Computed values

With revTPSS, we obtain for MnLiAs (P4/nmm) (remark: not the ground state) a volume of 13.5 Å³ per atom.